{"formula": "rhombohedral ordered Ga0.6Al0.4P", "sg": "R3m, No. 160", "xc": "GFN1-xTB (tight binding)", "volume per atom [A^3/atom]": 22.0}
{"formula": "triclinic Na2CaZrO4", "sg": "P1, No. 1", "xc": "DFT-PBEsol", "volume per atom [A^3/atom]": 12.9}
{"formula": "rhombohedral Sc2Nb2CN3", "sg": "R-3m, No. 166", "case": "under biaxial strain of -3% in the (0001) plane", "xc": "PET-MAD-S 1.6 (machine-learned potential)", "volume per atom [A^3/atom]": 10.9}
{"formula": "orthorhombic HfSnS4", "sg": "Cmmm, No. 65", "case": "P = 0.5 GPa", "xc": "DFT-PBE", "volume per atom [A^3/atom]": 23.2}
{"formula": "rhombohedral ordered Ge0.75Si0.25O2", "sg": "R-3, No. 148", "case": "under biaxial strain of -1% in the (10-10) plane", "xc": "PET-MAD-S 1.6 (machine-learned potential)", "volume per atom [A^3/atom]": 8.2}
{"formula": "monoclinic ordered Zr0.25Ti0.75Si", "sg": "Pm, No. 6", "xc": "DFT (LDA)", "volume per atom [A^3/atom]": 15.0}
{"formula": "cubic Ag3Bi", "sg": "Pm-3m, No. 221", "xc": "PET-OMAD-S (machine-learned potential)", "volume per atom [A^3/atom]": 19.6}
{"formula": "Pd3AlPb2I2", "sg": "Imm2", "xc": "rev-vdW-DF2", "volume per atom [A^3/atom]": 26.3}